Calculated properties

bilayer of WSSe (S-W-Se from the bottom) in AbA AcA stacking, sites lettered from the bottom, anions in capitals; rev-vdW-DF2 (remark: not checked against measurements; sensitive to the choice of valence shells); ΔE_tot w.r.t. AbA BaB stacking 71.39 meV per unit cell; interlayer distance between facing atomic planes 3.681 angstrom
bilayer of WSSe (S-W-Se from the bottom) on WSe2 with its upper layer shifted 1/6 of the cell's long diagonal from AbA AcA stacking, sites lettered from the bottom, anions in capitals, strained to a common lattice, AbA BaB is at 1/3; r2SCAN+rVV10 (remark: not checked against measurements); ΔE_tot w.r.t. AbA BaB stacking 45.37 meV per unit cell; interlayer distance between facing atomic planes 3.519 angstrom; potential step ΔV (upper minus lower vacuum) 658.8 mV
bilayer of WSSe (Se-W-S from the bottom) on MoSSe (Se-Mo-S from the bottom) in AbA AcA stacking, sites lettered from the bottom, anions in capitals, strained to a common lattice; HSE06-D3(BJ) on r2SCAN+rVV10 geometries (remark: not checked against measurements; sensitive to the layer spacing, which this method didn't relax); ΔE_tot w.r.t. AbA BaB stacking 126.84 meV per unit cell
bilayer of MoSSe (Se-Mo-S from the bottom) on MoSe2 in AbA AcA stacking, sites lettered from the bottom, anions in capitals, strained to a common lattice; rev-vdW-DF2 (remark: not checked against measurements; sensitive to the choice of valence shells); ΔE_tot w.r.t. AbA BaB stacking 73.75 meV per unit cell; interlayer distance between facing atomic planes 3.760 angstrom
AbA-CbC-stacked bilayer of Janus WSSe (S-W-Se, bottom to top) on MoSe2, sites lettered from the bottom, anions in capitals, strained to a common lattice; optB86b-vdW (remark: not checked against measurements; sensitive to the choice of valence shells); ΔE_tot w.r.t. AbA BaB stacking 16.81 meV per unit cell; interlayer distance between facing atomic planes 3.174 angstrom
bilayer of H-WSTe (Te-W-S from the bottom) on MoSe2 midway between AbA BaB and AbA CbC stacking, sites lettered from the bottom, anions in capitals, strained to a common lattice; HSE06-D3(BJ) on r2SCAN+rVV10 geometries (remark: not checked against measurements; sensitive to the layer spacing, which this method didn't relax); ΔE_tot w.r.t. AbA BaB stacking 57.72 meV per unit cell
vdW heterobilayer with WSe2 as the bottom layer and H-WSTe as the top layer (S-W-Te, S at the interface) in AbA CbC registry, sites lettered from the bottom, anions in capitals, strained to a common lattice; LDA (remark: not checked against measurements); ΔE_tot w.r.t. AbA BaB stacking 20.73 meV per unit cell; interlayer distance between facing atomic planes 3.011 angstrom; potential step ΔV (upper minus lower vacuum) 1271.7 mV; rigid-layer shear (C) mode frequency 13.0 cm⁻¹; interlayer breathing mode frequency in the rigid-layer approximation 22.8 cm⁻¹
a bilayer of H-MoSTe (Te-Mo-S from the bottom) on MoSe2 with its upper layer shifted 7/12 of the cell's long diagonal from AbA AcA stacking, sites lettered from the bottom, anions in capitals, strained to a common lattice, AbA BaB is at 1/3; r2SCAN+rVV10 (remark: not checked against measurements); ΔE_tot w.r.t. AbA BaB stacking 32.97 meV per unit cell; interlayer distance between facing atomic planes 3.624 angstrom; potential step ΔV (upper minus lower vacuum) -1387.3 mV